According to r2SCAN, Sn2IrCa2 in C2/m, monoclinic has an iridium 5d occupation number per atom of 8.4, an Ir 5d-band center vs. EF (occupied states) of -2.28 eV, a tin 5s occupation number per atom of 1.6, a Sn 5s-band center vs. EF (occupied states) of -7.42 eV, a tin 5p occupation number per atom of 3.3 and a Sn 5p-band center vs. EF (occupied states) of -2.38 eV.
According to r2SCAN, InZnAg2Mg in P3m1, trigonal has a product of resistivity and electron mean free path along the least favourable axis of 13.4 ×10⁻¹⁶ Ω m².
According to r2SCAN, Cu3Pt5 in P1, triclinic has a volume per atom of 14.0 Å^3/atom.
According to r2SCAN, Mn2Pt3Ga in C2/m has a magnetic moment of 0.72 μ_B/atom.
According to r2SCAN, Mo5W4Zr in P4/mmm, tetragonal has a width of the photon-energy range with hyperbolic dispersion of 0.00 eV and an absorptive part ε2 of the interband dielectric function averaged from 800 to 2500 nm of 52.
According to r2SCAN, Pt12VTi3 in P4/mmm, tetragonal has an average QTAIM charge of Ti of 1.70 e, an average QTAIM charge of V of 1.40 e and an average QTAIM charge of Pt of -0.54 e.
According to r2SCAN+rVV10, Ti2TaTe6 in C2/m has a single-crystal elastic constant C11 of 38.9 GPa, a single-crystal elastic constant C12 of 19.5 GPa, a single-crystal elastic constant C13 of 16.5 GPa, a single-crystal elastic constant C22 of 92.8 GPa, a single-crystal elastic constant C23 of 16.0 GPa and a single-crystal elastic constant C33 of 82.8 GPa.
According to r2SCAN, In9Cu2Ca in I4_1/amd, tetragonal has an average QTAIM charge of Ca of 1.40 e, an average QTAIM charge of Cu of -0.30 e and an average QTAIM charge of In of -0.09 e.
At the r2SCAN level, Cu2Tl2NaF6 in C2/m, monoclinic shows an absolute local spin moment on Cu including SOC of 0.40 μB and a total ms (with SOC) of 1.00 μB per formula unit.
At the r2SCAN level, Bi3Sc4Ca2O2 in I4/mmm, tetragonal shows a Ca 3d partial density of states at the Fermi level per eV per Ca atom of 0.12, a Sc 3d partial density of states at the Fermi level per eV per Sc atom of 0.75, a Bi 6s partial density of states at the Fermi level per eV per Bi atom of 0.003, a Bi 6p partial density of states at the Fermi level per eV per Bi atom of 0.047 and an O 2p partial density of states at the Fermi level per eV per O atom of 0.041.
At the r2SCAN level, Hf7B6C3 in Cmmm, orthorhombic shows a mean Bader basin volume V_Bader of Hf of 11.9 Å3, a mean Bader basin volume V_Bader of B of 10.2 Å3 and a mean Bader basin volume V_Bader of C of 14.1 Å3.
At the r2SCAN+rVV10 level, Ba3In8Bi3 in Immm shows an ε′(633 nm) of -7.9 and an imaginary part of the dielectric function at 633 nm of 20.
At the r2SCAN level, Cu2Mg2La in I4/mmm, tetragonal shows a CIE L* of 86, an a* (CIELAB colour) of -4, a b* of 14 and a colour coordinate C* (CIELAB) of 15.
At the r2SCAN level, Al4Cu8Y in I4/mmm, tetragonal shows a free-carrier plasma energy without interband screening of 4.81 eV, a smallest principal Drude plasma energy ħω_p of 4.68 eV, a lowest plasmon energy of 14.92 eV, a localised surface plasmon Q factor (−ε1/ε2) for 633 nm light of 0.72, a solar energy absorption of an opaque layer of 32 % and a VLT (10 nm film) of 31 %.
At the r2SCAN level, Al2Pt3La in P6/mmm, hexagonal shows a N(EF) of 0.31 per eV per atom.
According to r2SCAN, Al2RuLa8 in C2/m, monoclinic has a lanthanum 5d occupation number per atom of 2.3, a La 5d-band center vs. EF (occupied states) of -1.36 eV, a lanthanum 4f occupation number per atom of 0.2, a La 4f-band center vs. EF (occupied states) of -1.08 eV, a ruthenium 4d occupation number per atom of 7.3 and a Ru 4d-band center vs. EF (occupied states) of -2.12 eV.